Q: What does PBEsol give for Ca2ZrTiO6 [P4/mmm]?
A: The V/N is 13 A^3/atom.